A neutral Zr vacancy in a sheet of ZrTe (36-atom cell) was studied in HSE06 (remark: doubtful), where its ionization potential equals 3.96 eV.
The (010) surface of CsNa2H2F (space group Immm) (9.2 Å film) was studied in r2SCAN, where its ionization potential equals 4.14 eV.
A 2D sheet of TiSn₄S₅Se₅ was studied in PBEsol (remark: doubtful: it relaxed to a cell whose proportions differ from the given one's by over 8%), where its ionization potential equals 5.81 eV.
Within r2SCAN-L, monoclinic SrIn₂I₄ (110) (space group C2/m) (13.3-Å-thick slab) is found to have an ionization potential of 5.42 eV.
Within r2SCAN, tetragonal ZrPbO₄ (110) (space group I4₁md) (4.9-Å-thick slab) is found to have an ionization potential of 7.93 eV.
rhombohedral InNiF₆ (101̄0) (space group R3̄) (7.3-Å-thick slab) was studied in PBEsol, where its ionization potential equals 8.33 eV.
Within HSEsol, orthorhombic KAuSe (010) (space group Cmcm) (4.1-Å-thick slab) is found to have an ionization potential of 4.33 eV.
A neutral S antisite on the Se site (S_Se) (3-fold site) in a sheet of Sb₆S₄Se₂Te₃ (30-atom supercell) was studied in LDA (remark: doubtful), where its ionization potential equals 5.21 eV.
Within r2SCAN+D3(BJ)-ATM, a 2D sheet of monoclinic Sn₄GeS₄Se₆ (space group Cm) (thickness 1 layer) is found to have an ionization potential of 6.37 eV.
Within r2SCAN+rVV10, orthorhombic calcium zirconium oxide (001) (space group Pnma) (8.3-Å-thick slab) is found to have an ionization potential of 6.13 eV.
monoclinic CuGaOS (001) (space group P2₁/c) (8.8-Å-thick slab) was studied in HSEsol, where its ionization potential equals 6.03 eV.
Within r2SCAN+D3(BJ)-ATM, tetragonal Cs₂RhF₄Cl₂ (100) (space group I4/mmm) (13.8-Å-thick slab) is found to have an ionization potential of 6.64 eV.
monoclinic YAgS₂ (100) (space group P2/m) (13.0-Å-thick slab) was studied in LDA, where its ionization potential equals 5.31 eV.
Within PBEsol, monoclinic Mg₂ZrO₄ (010) (space group C2/m) (8.3-Å-thick slab) is found to have an ionization potential of 4.40 eV.
Within PBEsol, rhombohedral MgHg₂ZnS₄ (112̄0) (space group R3m) (10.1-Å-thick slab) is found to have an ionization potential of 5.83 eV.
Within MVS, a 2D sheet of rhombohedral MgPSe₃ (space group R3̄) (layer count 2) is found to have an ionization potential of 6.52 eV.
Within PBEsol, monoclinic KTlO (010) (space group C2/m) (3.6-Å-thick slab) is found to have an ionization potential of 4.19 eV.
Within LDA, rhombohedral ZnAlPS (112̄0) (space group R3m) (5.7-Å-thick slab) is found to have an ionization potential of 5.84 eV.
rhombohedral K₂AgNiBr₆ (101̄0) (space group R3̄) (4.2-Å-thick slab) was studied in PBEsol, where its ionization potential equals 6.27 eV.
Within MS-PBEl, a film, in (010) orientation, of BeZnS₂ (film thickness ca. 12 Å, Miller–Bravais indices {10-10} in the underlying hexagonal lattice) is found to have an ionization potential of 6.05 eV.
Within mBEEF, a 2D sheet of orthorhombic vanadium(IV) sulfide (space group Cmce) (layer count 2) is found to have an ionization potential of 6.12 eV.
Within HSE06, trigonal Ag₂Cr₂TiSe₆ (101̄1) (space group P3̄1m) (8.3-Å-thick slab) is found to have an ionization potential of 5.99 eV.
tetragonal AgHg₂AlS₄ (100) (space group I4̄2m) (14.4-Å-thick slab) was studied in HSE06, where its ionization potential equals 6.98 eV.
wolframite-type scandium orthoniobate (010) (17.0-Å-thick slab) was studied in r2SCAN, where its ionization potential equals 7.32 eV.